Computed values

| formula | system | functional | remark | ground-state intrinsic atomic orbital (IAO) charge on the gallium atom [e] |
|---|---|---|---|---|
| non-crystalline SiO<sub>2</sub> layer over a non-crystalline InGaZnO<sub>4</sub> underlayer | Ga atom (bonded to 5 O at 1.87 to 2.04 Å; bonded to the added O; 3.0 Å into the amorphous InGaZnO4 from the interface) at interstitial O (charge -2; 1.8 Å into the amorphous InGaZnO4 from the interface) in a stack | HSE06 | one small model of the interface; includes a wider rearrangement of the stack | 0.96 |
| non-crystalline Al<sub>2</sub>O<sub>3</sub> layer over a non-crystalline InGaZnO<sub>4</sub> underlayer | Ga atom (bonded to 4 O at 1.78 to 1.96 Å; bonded to the added O; 5.4 Å into the amorphous InGaZnO4 from the interface) at interstitial O (charge +1; spin moment 1 μB; 5.5 Å into the amorphous InGaZnO4 from the interface) in a stack | HSE06 | one small model of the interface; includes a wider rearrangement of the stack | 1.11 |
| non-crystalline Al<sub>2</sub>O<sub>3</sub> layer over a non-crystalline InGa<sub>3</sub>Zn<sub>2</sub>O<sub>8</sub> underlayer | Ga atom (bonded to 5 O at 1.86 to 2.04 Å; 2.8 Å from the defect's centre; 1.0 Å into the amorphous InGa3Zn2O8 from the interface) at interstitial O (charge 0; 0.9 Å into the amorphous InGa3Zn2O8 from the interface) in a stack | HSE06 | one small model of the interface | 1.11 |
| Si<sub>3</sub>N<sub>4</sub> on the polar planes of GaN | Ga atom (bonded to 4 N at 1.94 to 1.97 Å; 3.6 Å from the defect's centre; 4.0 Å into the GaN from the interface at the N face (000-1) of GaN) at interstitial H (charge +1; 5.2 Å into the GaN from the interface at the N face (000-1) of GaN) in a stack | HSE06 | one small model of the interface | 0.85 |
| Al<sub>0.25</sub>Ga<sub>0.75</sub>As grown pseudomorphically on GaAs(001) | Ga atom (bonded to 3 As at 2.46 to 2.51 Å and 1 Ga at 2.49 Å; bonded to the added Ga; 6.5 Å into the Al0.25Ga0.75As from the interface) at Ga on As's site (charge -1; spin moment 1 μB; 4.9 Å into the Al0.25Ga0.75As from the interface) in a stack | HSE06 | one small model of the interface; the alloy is an ordered stand-in; not converged with the cell's size | 0.07 |
| non-crystalline Al<sub>2</sub>O<sub>3</sub> layer over a non-crystalline In<sub>3</sub>GaZn<sub>2</sub>O<sub>8</sub> underlayer | Ga atom (bonded to 4 O at 1.89 to 2.01 Å and 1 F at 1.95 Å; bonded to the added F; 1.1 Å into the amorphous In3GaZn2O8 from the interface) at an O vacancy with added 2 F (charge 0; 0.7 Å into the amorphous In3GaZn2O8 from the interface) in a stack | HSE06 | one small model of the interface | 1.09 |